According to DFT (r2SCAN), tetragonal EuFe₂As₂ (europium iron arsenide) [I4/mmm] has a one-dimensional r.m.s. amplitude of vibration of europium atoms at 0 K of 0.041 angstrom, a one-dimensional r.m.s. amplitude of vibration of iron atoms at 0 K of 0.045 angstrom and a one-dimensional r.m.s. amplitude of vibration of arsenic atoms at 0 K of 0.043 angstrom.

According to DFT (r2SCAN), Zn2AlCr3Se8 [R-3m] has a distance between the nearest zinc and selenium atoms of 2.45 angstrom, a distance between the nearest aluminum and selenium atoms of 2.54 angstrom and a distance between the nearest chromium and selenium atoms of 2.54 angstrom.

At the DFT (r2SCAN) level, hexagonal gadolinium oxysulfide [P-3m1] (at 300 K) shows a frequency at which the normalised accumulated lattice thermal conductivity reaches 50% of 65 cm⁻¹ and a frequency at which the normalised accumulated lattice thermal conductivity reaches 90% of 140 cm⁻¹.

At the DFT (r2SCAN) level, orthorhombic Ca₂ZnAs₂ [Cmc2₁] shows a maximum phonon frequency of 263 cm⁻¹, a highest long-wavelength LO phonon frequency ωLO of 263 cm⁻¹, a phonon band center of 155 cm⁻¹, a Debye temperature from the mean phonon frequency of 297 K, a largest phonon band gap of 0 cm⁻¹ and a zero-point energy (ZPE) of 28.8 meV atom⁻¹.